First-principles data

## amorphous SiO$_2$ surface with 4.1 OH nm⁻², etch step (*O)3SiF + HCl(g) → (*O)2SiClF + *OH (HCl breaking the Si-O back bond), reactant-state bonds at one Si centre: r(Si–F) = 1.58 Å, r(Si–O) = 1.60/1.61/1.63 Å, cell area = 1.45 nm²
RPBE//r2SCAN+rVV10 results
remark: not checked against measurements; one patch of a glass that a learned potential made; one site of one small amorphous model; the reference surface relaxed to a lower form; the surface is metastable, as it has a lower form
E$_{ads}$ before reaction (negative = bound): 0.00 eV
energy of reaction, separated reactants to product: -0.63 eV

## amorphous In-Ga-Zn-O (In:Ga:Zn = 5:1:3), Zn atom (bonded to 4 O; 2.56 Å from the defect) at an O vacancy holding two H (charge +2; as one H on metal and a hydroxyl; the missing O was bonded to 2 In and 1 Zn; nearest metals In at 2.0 Å, In at 2.1 Å, Zn at 2.3 Å, In at 3.2 Å and Zn at 3.3 Å)
HSE06 on r2SCAN geometries results
remark: such values missed their lab check; a learned potential made the glass; the sign means little, as η is near 1
zinc-67 quadrupolar coupling C_Q: -22.7 MHz

## Ru (P6$_3$/mmc, #194), Zr solute atom at an Ru lattice site near the I2 SF on (0001)
r²SCAN results
remark: not checked against measurements
segregation energy at the site closest to the fault plane (negative = bound): -0.602 eV

## atomic Ti adsorbed on Si/Ti-terminated Ti5Si3(0001)
rev-vdW-DF2 results
d$_{min}$(Ti_ads-Ti_surf): 2.49 Å
shortest adsorbate-to-substrate Ti–Si bond distance: 2.57 Å

## ring-opening step cyclo[CH(O)CHCHCHCH]* -> CHCHCHCHCHO* on the Cu(111) surface
r2SCAN+rVV10//rev-vdW-DF2 results
remark: the same calculation in rev-vdW-DF2 missed its lab check
energy barrier for the surface reaction from the adsorbed initial state: 0.77 eV

## Br atom transfer from adsorbed SiBrN(CH$_3$)$_2$ to the Si-terminated NbSi$_2$(10$\bar{1}$2) surface, leaving SiN(CH$_3$)$_2$*
rev-vdW-DF2 results
remark: this method missed its lab check
energy barrier for the surface reaction from the adsorbed initial state: 0.60 eV

## Si(OSiH$_3$)$_2$(OH)-OSiH$_3$ dissolved in water, pre-attack state, target bond denoted by the dash
B3LYP-D4/C-PCM results
Si–O distance to the leaving group: 1.622 Å

## decomposition of adsorbed MoO(CH$_2$CHCH$_2$) to adsorbed MoO and adsorbed CH$_2$CHCH$_2$ on the Mo(110) surface
optB88-vdW//rev-vdW-DF2 results
remark: this method puts whole depositions too far uphill
Δ$_r$E for separately adsorbed species: 0.45 eV

## bare monoclinic HfO2(001), ordered monolayer of the carboxylic acid C7H6O2 (R-COOH → RCOO* + H*, R = phenyl, H* on a surface anion), 3.79 molecules per nm², 2 per cell
r2SCAN+rVV10 on rev-vdW-DF2 geometries results
remark: not checked against measurements; includes a rearrangement of the surface
energy of reaction per attached molecule starting from the unfunctionalised substrate and the gas (negative if downhill): -3.03 eV

## bare C54-phase TiSi$_2$(001), surface Ti atom (bonded to H and 8 Si, and to C and Ga of the adsorbate; 0.1 Å above the adsorbate-free surface's top heavy atom) beside intact adsorbed GaEt3, surface concentration Γ = 0.64 nm⁻²
r2SCAN ΔSCF on r2SCAN+rVV10 geometries results
remark: its lab check passed, but had no case like this; the thin slab distorts; the surface is metastable, as it has a lower form; at best metastable, as a reacted form is lower
Ti 2p3/2 BE shift from the substrate signal: 0.73 eV
Ti 2p3/2 CLS in the initial-state approximation, relative to the substrate peak: 1.11 eV
Ti 2p3/2 XPS shift due to final-state effects, measured from the substrate's own peak: -0.38 eV

## second transition state in the aqueous cleavage of the Si-Si bond of Si(OH)3-SiH3 (a cluster model of silicon) by OH⁻, no further explicit waters, etchant at 1 mol/L, associative path; at this point: Si-Si breaks
ωB97M-V/SMD//B3LYP-D4 results
Si–Si(leaving group) Wiberg bond index: 0.45
IAO partial charge of the central Si: 1.76 e
leaving Si atom charge (IAO): -0.13 e

## α-Al$_2$O$_3$ (R$\bar{3}$c, #167), O–O defect pair ($\mathrm{O_{i}}$–$\mathrm{O_{i}}$), net charge -2 e
r²SCAN results
Bader charge of one Al atom 3.3 Å from the defect center: 2.51 e
Bader charge of one O atom 3.4 Å from the defect center: -1.64 e
Bader charge of one O atom 3.8 Å from the defect center: -1.66 e

## silicon (100) surface in the 2×1 reconstruction with one fluorine atom bonded to each dimer atom, Ga atom (in C4H10Ga; bonded to 2 C, and to F of the surface) of reacted GaEt3 (split into C4H10FGa (with F from the slab, with no bond to the surface) and C2H5 (on Si)), surface concentration Γ = 0.85 nm⁻²
HSE06 ΔSCF on r2SCAN+rVV10 geometries results
remark: its lab check passed, but had no case like this; its calibration, in a metal, may not carry over; other products may be lower
Ga 2p3/2 binding energy (referenced to the vacuum level of the adsorbate-free surface, calibrated to one measured line): 1123.65 eV

## free-standing (001) slab of tetragonal (P42/nmc) ZrO$_2$ with 2 cation layers, indexing cell: 3.6 × 3.6 × 5.2 Å, adsorbates: none
r2SCAN+rVV10 results
remark: not checked against measurements
eff. coordination no., cation layer 1 from the surface, avg. of both faces: 4.3

## removal of one neutral bromine atom from gaseous HfCl$_2$Br$_2$⁻ to leave HfCl$_2$Br⁻
ωB97M-V//ωB97X-D3(BJ) results
remark: not checked against measurements
ΔE of dissociation at 0 K: 4.37 eV

## orthorhombic (Pca2_1) Hf$_{0.5}$Zr$_{0.5}$O$_2$(001) ferroelectric capacitor with W(110) electrodes at zero bias, single-domain ordered alloy 8 cation planes thick, atomically sharp interfaces, body-centered cubic tungsten strained to the film, top contact with yttrium replacing every outermost cation and 1/2 oxygen removed per replaced cation, polarization measured from cubic fluorite and directed away from that contact
LDA on r2SCAN+rVV10 geometries results
remark: the same calculation in HSE06 missed its lab check
electron barrier height for polarization directed away from the interface: 2.21 eV
φ$_{Bn}$ at the interface where P points from the film into the electrode: 1.60 eV
p-type Schottky barrier with polarisation pointing away from the interface: 1.79 eV
depth of the valence-band maximum below the electrode Fermi level (P toward the interface): 2.39 eV

## single gas-phase pair of neutral Be and Hg atoms, energetically most favorable electronic state identified
scalar-relativistic r2SCAN results
HOMO level at 1 Å separation: -4.08 eV
HOMO level at 1.1 Å separation: -4.04 eV
HOMO level at 1.2 Å separation: -4.01 eV
HOMO level at 1.3 Å separation: -3.98 eV
HOMO level at 1.4 Å separation: -3.93 eV
HOMO level at 1.5 Å separation: -3.88 eV

## rutile TiO$_2$ with 1 Ti replaced by Al and 1 O by Cl in a supercell of 16 formula units, lowest in energy of the arrangements tried, relaxed to σ$_{ij}$ = 0, Cm space group, indexed on the ideal rutile cell with a ≤ b
LDA results
remark: not checked against measurements; the rutile cell can't hold a distortion that may lower it; the cell is polar, so this may be a frozen ferroelectric's response; undoped rutile TiO2 comes out much too soft; includes local shifts around the defects
ionic contribution to the polarization based on formal charges: 5.2 μC/cm²

## gaseous MoO2Cl⁺, singlet, cation of: chlorodioxomolybdenum
ωB97X-D3(BJ) results
zero-point energy: 0.222 eV

## SiCl4 adsorbed on W(110)
rev-vdW-DF2 results
remark: this method missed its lab check
chemisorption or physisorption energy (negative if bound): -0.59 eV
E$_{form}$ (ref. HCl(g), SiH$_4$(g), H$_2$(g)): -3.75 eV

## InGaZnO$_4$ (amorphous, quench rate = 270 K/ps), Zn atom (bonded to 3 O; 2.93 Å from the defect) at an O vacancy holding two H (charge +2; as one H on metal and a hydroxyl; the missing O was bonded to 2 In and 1 Ga; nearest metals Ga at 1.8 Å, In at 2.4 Å, Zn at 2.9 Å, In at 3.0 Å and In at 3.7 Å)
r²SCAN results
remark: such values missed their lab check; a learned potential made the glass
zinc-67 quadrupolar coupling C_Q: 52.1 MHz
quadrupolar asymmetry parameter η$_Q$: 0.44

## first transition state for hydrolysis of the Si-O bond of the SiO$_2$ cluster model Si(OH)$_3$-OSiF$_3$ in aqueous solution, 3 further explicit waters, in pure water, associative path; at this point: Si-O forms
B3LYP-D4/C-PCM results
Si–O distance to the leaving group: 1.688 Å
imaginary frequency magnitude: 134 1/cm
internuclear distance of the nascent Si–O bond: 2.287 Å
angle of the bond being formed to the leaving-group bond: 178 degrees

## one V atom on free-standing monolayer 1T-PtSe2 with two Se vacancies, one in each face and as close as they can be
rev-vdW-DF2 on r2SCAN+rVV10 geometries results
remark: the same calculation in r2SCAN+rVV10 missed its lab check; a lower state that displaces an atom of the sheet isn't counted
E$_{bind}$ at the most favourable binding site, free-atom reference, positive when bound: 5.32 eV
energy change from an adatom on the pristine sheet to the most stable site: -2.24 eV

## amorphous In-Ga-Zn-O (In:Ga:Zn = 1:1:4), Ga atom (neighbours O at 1.79, 1.82 and 1.83 Å; H at 1.84 Å; nearest metal In at 3.15 Å; 1.84 Å from the defect) at an O vacancy holding one H (charge +1; as H on metal; the missing O was bonded to 2 Ga and 1 Zn; nearest metals Zn at 1.9 Å, Ga at 1.9 Å, Ga at 1.9 Å, Ga at 3.2 Å and Ga at 3.4 Å)
r2SCAN ΔSCF results
remark: not checked against measurements; a learned potential made the glass; without the cell's charged background, about 0.2 eV higher per unit of positive charge
Ga 2p core-level shift (CLS) from the mean Ga binding energy in the pristine film: 0.34 eV